First-principles data

compound & space group & case & lab value & method & remark & result \\
\hline
Ac2Nb2O7 & Fd-3m & - & - & r2SCAN meta-GGA & - & largest atomic moment 0.63 μB; magnetisation 0.14 T; size of the spin polarisation at Fermi level 100 %; lead of parallel spins over the best other order 27 meV per magnetic atom \\
Rb$_{3}$ReO$_{5}$ & P$\bar{1}$, #2 & - & - & r2SCAN meta-GGA & - & static permittivity 6.9 \\
cubic Ca$_{2}$Si & - & - & Ca2Si (Pnma): band gap 0.9 eV (298 K) & HSE06 hybrid DFT & - & computed least direct gap 1.06 eV \\
CsPbSb & P3m1, #156 & - & - & r2SCAN meta-GGA & - & energy of formation -0.45 eV per atom \\
Na$_{5}$Ca$_{2}$LaN$_{2}$ & R$\bar{3}$m, #166 & - & - & vdW-DF-cx & - & energy of formation -0.55 eV per atom \\
LiMg2Ag & Fm-3m & (310) surface & - & r2SCAN meta-GGA & - & work function 3.40 eV \\
CaCd$_{3}$Ti$_{2}$Sn$_{2}$O$_{12}$ & P1, #1 & - & - & HSE06, on the structure from HSEsol, of the electrons alone, at long wavelengths & - & refractive index in HSE06 2.155; birefringence in HSE06 0.026 \\
α-AlF$_{3}$ & R$\bar{3}$c, #167 & - & band gap 11.0 eV (approximate value) & DD-r2SCANH & - & computed band gap 14.98 eV \\
K$_{2}$CaSiS$_{4}$ & Pc, #7 & - & - & HSE06 hybrid DFT & - & volume 27.1 Å³ per atom \\
KCoMn2O6 & P-1 & - & - & r2SCAN+U & - & bulk modulus 120 GPa \\
Sn$_{7}$As$_{6}$Te & R$\bar{3}$, #148 & - & - & r2SCAN meta-GGA & - & net moment 0.00 μB per atom \\
Be$_{3}$SiAs$_{2}$Se$_{2}$ & P$\bar{4}$m2, #115 & - & - & QSGW with the vertex & - & band gap by QSGW with the vertex 2.69 eV; least direct gap by QSGW with the vertex 2.69 eV \\
Mn$_{3}$Te & Pmmn, #59 & double counting: fixed, bands: r2scan, kelvin: 600 & - & r2SCAN+DMFT at 600 K with a fixed double counting, paramagnetic, with an assumed rate for phonons & - & resistivity at 600 K by DMFT 358 μΩ cm; paramagnet's Seebeck coefficient at 600 K by DMFT -7 μV/K \\
KIrO$_{2}$(10$\bar{1}$4) surface & R$\bar{3}$m, #166 & - & - & r2SCAN meta-GGA & - & surface energy 0.93 J/m² \\
ScAl$_{7}$N$_{8}$ & Pm, #6 & - & - & r2SCAN meta-GGA & - & energy of formation -1.60 eV per atom \\
PbTh2O2 & I4/mmm & - & - & r2SCAN meta-GGA & - & computed band gap 0.00 eV \\
ScZr$_{4}$Os$_{5}$(210) surface & P4/m, #83 & - & - & r2SCAN meta-GGA & - & work function 4.07 eV \\
GdB3O6 & P21/c & - & - & r2SCAN meta-GGA & - & energy of formation -2.90 eV per atom \\
Ba6CoIn2Ta3O18 & R-3m & - & - & r2SCAN+rVV10 & - & net moment 0.00 μB per atom \\
Ag$_{4}$Au$_{4}$Cd & I4/mmm, #139 & - & - & r2SCAN meta-GGA & - & shear modulus 27 GPa; Young's modulus 76 GPa \\
MgHf$_{3}$N$_{4}$ & Pm$\bar{3}$m, #221 & wavelength: 633, thickness: 10 & - & r2SCAN meta-GGA & - & contrast of the reflectance between polarisations at 633 nm 0 points \\
Ca$_{3}$CdTe$_{2}$Br$_{4}$ & R3m, #160 & - & - & HSE06+D3 & - & computed least direct gap 2.75 eV; density 4.44 g/cm³; energy above competing phases 42 meV/atom \\
Zr3TiPt2N & Fd-3m & - & - & r2SCAN meta-GGA & - & bulk modulus 195 GPa \\
Rh4AgP12 & Im-3 & - & - & r2SCAN+rVV10 & - & density 5.67 g/cm³; energy above competing phases 82 meV/atom; cohesive energy 4.61 eV/atom; states at Fermi level 0.26 per eV per atom \\
MgGaAsTe & Pca21 & (320) surface & - & r2SCAN+rVV10 & - & surface energy 0.55 J/m² \\
Hg$_{2}$PoSe & Pmmn, #59 & - & - & r2SCAN+rVV10 & - & net moment 0.00 μB per atom \\
Li$_{2}$Mn$_{2}$OF$_{6}$ & P$\bar{1}$, #2 & - & - & r2SCAN+U & - & energy of formation -2.81 eV per atom \\
KBaHfWO$_{6}$ & F$\bar{4}$3m, #216 & - & - & G0W0@r2SCAN & - & narrowing of the bands at the Fermi level by G0W0 from r2SCAN 8 %; occupied bandwidth by G0W0 from r2SCAN 0.54 eV; quasiparticle weight Z at the Fermi level by G0W0 from r2SCAN 0.60 \\
AgNbS$_{2}$ & R3m, #160 & - & - & r2SCAN+rVV10 & - & energy of formation -0.94 eV per atom \\
Mg$_{2}$ZnF$_{6}$ & P4$_{2}$/mnm, #136 & - & - & HSE06 hybrid DFT & - & computed band gap 8.03 eV \\
ZnPd$_{3}$O$_{7}$ & P$\bar{1}$, #2 & - & - & r2SCAN meta-GGA & - & shear modulus 45 GPa; Young's modulus 118 GPa \\
CuO & P6222 & - & - & r2SCAN+U with independent particles and r2SCAN+U's gap, where absorption reaches 1 per μm & by direct transitions alone, 0.33 eV above the indirect gap & photon energy at which absorption reaches 1 per μm 1.44 eV \\